First-principles data

compound & system & functional & remark & O K-edge absorption threshold (taken at a cross-section of 0.25 Mb) [eV] & O K-edge XAS centroid (528–548 eV) [eV] & O K-edge XANES peak energy (peak 1 of 2) [eV] & photon energy of O K-edge absorption peak 2 of 2 [eV] \\
\hline
amorphous InGaZnO4 (cooled at 3 K/ps) & O atom (neighbours Ga at 1.83 Å (which has 5 O), In at 2.11 Å (5 O), In at 2.20 Å (6 O)), defect-free, quenched sample 1, 1 eV broadening, energy scale calibrated to ZnO's measured peak & r2SCAN with half a core hole & such values missed their lab check; a learned potential made the glass & 531.76 & 538.52 & 533.7 & 538.9 \\